Within PBEsol, WMoCrN3 [R32] is found to have a density of states within about 0.4 eV of the Fermi level of 0.617 states/eV per atom, a spin polarisation near the Fermi level of 18.46 % and a largest spin moment on one atom of 1.446 μB.
HfTi2VO8 [Cmm2] was studied in PBEsol (remark: doubtful), where its density of states within about 0.4 eV of the Fermi level equals 0.274 states/eV per atom and its spin polarisation near the Fermi level equals 94.42 %.
When Fe3O4 (Fd-3m) at ambient pressure is measured, the ordered moment is 3.82 μB (single crystal, for Fe, 298 K, A (tetrahedral) site, 1.2% Ti, room temperature uncertain). Within PBE, inverse spinel triiron tetraoxide (external pressure of 6 GPa) is found to have a density of states within about 0.4 eV of the Fermi level of 0.442 states/eV per atom, a spin polarisation near the Fermi level of -72.49 % and a largest spin moment on one atom of 3.325 μB.
Within PBE, HfTi2Nb3N6 [C2/m] (ε_[001] = +1%, uniaxial) is found to have a density of states within about 0.4 eV of the Fermi level of 0.420 states/eV per atom.
Hf3Ni2Si3 [Cmcm] ((001) biaxial strain, ε = +1%) was studied in LDA, where its density of states within about 0.4 eV of the Fermi level equals 0.477 states/eV per atom.
In3V3As8 [Pm] was studied in LDA, where its density of states within about 0.4 eV of the Fermi level equals 0.611 states/eV per atom and its largest spin moment on one atom equals 0.013 μB.
CoNi3Si8 [Pm-3m] was studied in LDA (remark: doubtful), where its density of states within about 0.4 eV of the Fermi level equals 0.189 states/eV per atom.
yttrium dodecaboride [Fm-3m] (in the unit cell of ZrB12) was studied in revPBE (remark: doubtful), where its density of states within about 0.4 eV of the Fermi level equals 0.073 states/eV per atom.
SrInGe [Pnma] was studied in r²SCAN, where its density of states within about 0.4 eV of the Fermi level equals 0.302 states/eV per atom.
Within PBE, Ni9Al3C [P4/mmm] (external pressure of 9 GPa) is found to have a density of states within about 0.4 eV of the Fermi level of 0.607 states/eV per atom.
Hf2ZrNbO8 [P-4m2] was studied in PBE (remark: doubtful), where its density of states within about 0.4 eV of the Fermi level equals 0.260 states/eV per atom.
Sr2RuNbO6 [I4/m] was studied in PBEsol (remark: doubtful), where its density of states within about 0.4 eV of the Fermi level equals 0.300 states/eV per atom and its spin polarisation near the Fermi level equals -52.25 %.
WSiC2 [P3m1] was studied in optB86b-vdW, where its density of states within about 0.4 eV of the Fermi level equals 0.364 states/eV per atom.
HfTi2VS8 [Pmmm] was studied in r²SCAN, where its density of states within about 0.4 eV of the Fermi level equals 0.283 states/eV per atom, its spin polarisation near the Fermi level equals 68.48 % and its largest spin moment on one atom equals 1.294 μB.
Be12Fe [I4/mmm] (in the unit cell of Be12Ti) was studied in LDA, where its density of states within about 0.4 eV of the Fermi level equals 0.231 states/eV per atom and its largest spin moment on one atom equals 0.000 μB.
Within PBEsol, BaH2Cu3V2O10 [C2/m] is found to have a density of states within about 0.4 eV of the Fermi level of 0.386 states/eV per atom.